Computed values

amorphous In-Ga-Zn-O (In:Ga:Zn = 3:2:1), O atom (neighbours Ga at 1.88 Å (which has 5 O), Zn at 1.98 Å (4 O), In at 2.12 Å (6 O), Ga at 2.22 Å (5 O)), defect-free, quenched sample 4, 1 eV broadening, energy scale calibrated to ZnO's measured peak
functional: r²SCAN with half a core hole
remark: not checked against measurements; a learned potential made the glass
O K-edge σ_abs at peak 1 of 3: 1.18 Mb
maximum cross-section σ_max of O K-edge absorption peak 2 of 3: 1.00 Mb
O K-edge XANES peak cross-section (peak 3 of 3): 0.65 Mb